Computed values

Calculations on monoclinic CrAsSe₄ [C2/m] with r²SCAN+rVV10 yield a net spin moment of 0.38 μB/atom.

With DFT (r2SCAN), we obtain for orthorhombic ZrTiNi [Pnma] a net spin moment of 0.00 μB/atom.

Calculations on SrMnRhAs2 [I-4m2] with DFT (r2SCAN) yield a net spin moment of 0.00 μB/atom.

With DFT (r2SCAN), we obtain for rhombohedral Y₃NbCo₈ [R3m] a net spin moment of 0.63 μB/atom.

Calculations on triclinic C₂₂H₂₂CuN₈O₄ [P1̄] with r²SCAN+rVV10 yield a net spin moment of 0.02 μB/atom.

With DFT (r2SCAN), we obtain for hexagonal MnAu₃Zn₅ [P6₃/mcm] a net spin moment of 0.00 μB/atom.

Calculations on orthorhombic UNbO₅ [P222₁] with r²SCAN+U yield a net spin moment of 0.00 μB/atom.

Calculations on monoclinic Ce(OH)₂F [P2₁/m] with r²SCAN+U yield a net spin moment of 0.00 μB/atom.

With DFT (r2SCAN), we obtain for monoclinic Fe₅CoIr₆ [C2/m] a net spin moment of 0.04 μB/atom.

Calculations on rhombohedral Ti₂FeCoSb₂ [R3m] with DFT (r2SCAN) yield a net spin moment of 0.17 μB/atom.

Calculations on Hf3CoRh2 [P4/mmm] with DFT (r2SCAN) yield a net spin moment of 0.00 μB/atom.

With DFT (r2SCAN), we obtain for trigonal HfTa₃Mn₈ [P3m1] a net spin moment of 0.44 μB/atom.

Calculations on orthorhombic Fe₂PtAu [Pmmm] with DFT (r2SCAN) yield a net spin moment of 1.68 μB/atom.

Calculations on cubic Laves phase UOs₂ with DFT (r2SCAN) yield a net spin moment of 0.67 μB/atom.

With r²SCAN+rVV10, we obtain for hexagonal MnNb₃Te₆ [P6₃22] a net spin moment of 0.00 μB/atom.

With DFT (r2SCAN), we obtain for tetragonal Pd₃Ag [I4/mmm] a net spin moment of 0.17 μB/atom.

Calculations on monoclinic CoGa₂Cl₈ [C2/c] with r²SCAN+U+rVV10 yield a net spin moment of 0.00 μB/atom.

With DFT (r2SCAN), we obtain for rhombohedral Y₃Ni₈Pt [R3m] a net spin moment of 0.13 μB/atom.

Calculations on trigonal Sr₃EuN₂I₂ [P3m1] with r²SCAN+rVV10 yield a net spin moment of 0.88 μB/atom.

With DFT (r2SCAN), we obtain for trigonal EuAlTeO₆ [P312] a net spin moment of 0.67 μB/atom.

Calculations on monoclinic TlBi₂NpO₈ [C2/m] with DFT (r2SCAN) yield a net spin moment of 0.00 μB/atom.

Calculations on hexagonal Gd₃Mg₃HgGa₂ [P6̄2m] with DFT (r2SCAN) yield a net spin moment of 0.00 μB/atom.

With r²SCAN+U+rVV10, we obtain for Al2VBr8 [C2/m] a net spin moment of 0.00 μB/atom.

Calculations on LaCoF7 [P21/c] with r²SCAN+U yield a net spin moment of 0.00 μB/atom.

Calculations on orthorhombic Y₂CoC₄ [Ibam] with DFT (r2SCAN) yield a net spin moment of 0.11 μB/atom.

Calculations on monoclinic NiBSe₃ [C2/m] with r²SCAN+rVV10 yield a net spin moment of 0.00 μB/atom.

Calculations on orthorhombic La₃SnGe [Fmmm] with DFT (r2SCAN) yield a net spin moment of 0.00 μB/atom.

Calculations on orthorhombic RbPa₂Se₅ [Immm] with r²SCAN+rVV10 yield a net spin moment of 0.00 μB/atom.

Calculations on orthorhombic CrAmO₃ [Pnma] with r²SCAN+U yield a net spin moment of 1.20 μB/atom.

Calculations on orthorhombic BaCu₂Ge₃O₉·H₂O [Cmcm] with r²SCAN+U yield a net spin moment of 0.11 μB/atom.

Calculations on monoclinic nickel trifluoride [C2] with r²SCAN+U yield a net spin moment of 0.08 μB/atom.

Calculations on CaVBr4 [C2/m] with r²SCAN+U+rVV10 yield a net spin moment of 0.00 μB/atom.